Calculated properties

## (1 0 0)-oriented GeSiW surface [C2/m, #12], t_film = 4.1 Å
PBE results
calculated band gap: 0.0 eV

## (11-20)-oriented delta-NW surface [P-6m2, #187], t_film = 10.0 Å
LDA results
calculated band gap: 0.0 eV

## GaH2O4Y [Pm, #6]
HSE06@PBE results
calculated band gap: 4.8 eV

## (0 1 0)-oriented In3PSb2 surface [Imm2, #44], t_film = 20.1 Å
revPBE+D3(BJ) results
calculated band gap: 0.3 eV

## (0 1 0)-oriented Ta3Ti surface [Cmmm, #65], t_film = 7.0 Å
PBE results
calculated band gap: 0.0 eV

## (1 0 0)-oriented MgO2Pb surface [P4/nmm, #129], t_film = 8.0 Å
PBE+D3(BJ) results
calculated band gap: 1.8 eV

## (0 1 0)-oriented Si4TaW surface [Cmmm, #65], t_film = 15.9 Å
revPBE results
calculated band gap: 0.0 eV

## AgP2 [P21/c, #14]
HSE06+D3(BJ) results
calculated band gap: 1.3 eV

## (0 0 1)-oriented cubic Na3S4Sb surface, t_film = 10.7 Å
r2SCAN results
calculated band gap: 2.6 eV

## (10-10)-oriented 4H-SZn surface, t_film = 13.3 Å
HSE06@PBE results
calculated band gap: 3.0 eV
expt.: bulk SZn (4H, P63mc): band gap 3.85 eV

## SeTeW [P-3m1, #164], freestanding sheet, 1 monolayer
rev-vdW-DF2 results
calculated band gap: 1.4 eV

## (0 0 1)-oriented B1 CHf surface, t_film = 6.9 Å
vdW-DF2 results
calculated band gap: 0.0 eV